Computed values

We ran HSE06 on N on O's site next to Na on Zn's site in wurtzite ZnO [P63mc] (charge +2, spin 1, about C1 symmetry, nucleus: Zn with 3 O at 1.93 Å and 1 N at 2.08 Å, 2.08 Å from the atom with the most spin) and found that its C_Q(⁶⁷Zn) is 31.1 MHz, its nuclear quadrupole coupling asymmetry η is 0.15, its N↑ − N↓ in the atom's Voronoi cell is 0.051 electrons, its net s-electron spin within the atom's projector augmented-wave sphere is 0.004 electrons, its integrated p spin density inside the atomic PAW sphere is 0.020 electrons and its atomic d spin population ρ_d (PAW sphere) is 0.023 electrons.